First-principles data

When the Cu2InAlO4 (11-20) surface (No. 164) (d_slab = 4.6 Å) is calculated with GGA-PBEsol, the surface energy is 1.04 J/m2.
We ran r²SCAN on the barium zinc fluoride (110) surface (No. 36) (d_slab = 8.0 Å) (remark: doubtful: it includes the strain energy of another functional's geometry) and found that its surface energy is 0.60 J/m2.
We ran LDA on the (100) surface of WMoSi4 (C2/m) (3.9 Å film) (remark: doubtful: it includes the strain energy of another functional's geometry) and found that its surface energy is 2.67 J/m2.
When the rock-salt magnesium monosulfide (110) surface (d_slab = 20.1 Å) is calculated with PBEsol+D3(BJ) (remark: doubtful: it includes the strain energy of another functional's geometry), the surface energy is 1.38 J/m2.
We ran GGA-PBEsol on the AgAl (11-20) surface (No. 166) (d_slab = 10.2 Å) and found that its surface energy is 1.04 J/m2.
We ran PET-OMat-S (machine-learned potential) on the CoGa2 (001) surface (No. 123) (d_slab = 22.8 Å) and found that its surface energy is 0.98 J/m2.
We ran GGA-PBE on the GaAl2AsSb2 (11-20) surface (No. 156) (d_slab = 4.3 Å) and found that its surface energy is 0.42 J/m2.
When the CrVP2 (010) surface (No. 44) (d_slab = 4.7 Å) is calculated with LDA (remark: doubtful), the surface energy is 3.18 J/m2.
We ran r²SCAN on the LaIrGe3 (100) surface (No. 107) (d_slab = 6.7 Å) and found that its surface energy is 1.07 J/m2.
We ran GGA-PBE on the L10 iron platinum (101) surface (d_slab = 4.4 Å) (remark: doubtful: it includes the strain energy of another functional's geometry) and found that its surface energy is 1.87 J/m2.
We ran GGA-PBE on the scheelite-type lead tungsten oxide (001) surface (No. 88) (d_slab = 8.7 Å) and found that its surface energy is 0.27 J/m2.
When the cubic boron monoarsenide (110) surface (d_slab = 5.1 Å) is calculated with PET-OMat-S+D3(BJ) (machine-learned potential), the surface energy is 1.90 J/m2.
We ran PET-OMat-S (machine-learned potential) on the (010) surface of Nb2AsP (Imm2) (10.1 Å film) and found that its surface energy is 2.36 J/m2.
When the (100) surface of In5As2Sb3 (I-4m2) (6.9 Å film) is calculated with LDA (remark: doubtful: it includes the strain energy of another functional's geometry), the surface energy is 0.57 J/m2.
We ran PET-OMAD-S (machine-learned potential) on the hexagonal close-packed elemental manganese (0001) surface (d_slab = 12.0 Å) and found that its surface energy is 3.11 J/m2.
We ran PW91 on the FeB-type hafnium monosilicide (100) surface (d_slab = 13.8 Å) (remark: doubtful: it includes the strain energy of another functional's geometry) and found that its surface energy is 2.39 J/m2.
When the (010) surface of marcasite FeTe2 (Pnnm) (12.5 Å film) is calculated with SevenNet-0 (machine-learned potential), the surface energy is 0.57 J/m2.
We ran PET-MAD-S 1.6 (machine-learned potential) on the TaVC2 (11-20) surface (No. 166) (d_slab = 4.6 Å) and found that its surface energy is 3.77 J/m2.
We ran GGA-PBEsol on the diplatinum silicide (100) surface (No. 139) (d_slab = 11.8 Å) and found that its surface energy is 1.83 J/m2.
When the TaMo (100) surface (No. 65) (d_slab = 9.7 Å) is calculated with r²SCAN, the surface energy is 3.49 J/m2.
We ran WC on the HfTaNbC3 (010) surface (No. 44) (d_slab = 4.5 Å) (remark: doubtful: it includes the strain energy of another functional's geometry) and found that its surface energy is 2.08 J/m2.
We ran GGA-PBE on the (110) surface of NbNO (I41md) (8.4 Å film) and found that its surface energy is 1.18 J/m2.
When the GaSn (100) surface (No. 119) (d_slab = 8.3 Å) is calculated with LDA (remark: doubtful: it includes the strain energy of another functional's geometry), the surface energy is 0.60 J/m2.
We ran PET-OMat-S (machine-learned potential) on the (001) surface of In (I4/mmm) (13.6 Å film) and found that its surface energy is 0.35 J/m2. In experiments on In (I4/mmm), the mean surface energy is 0.63 J/m² (generally measured just below the melting point).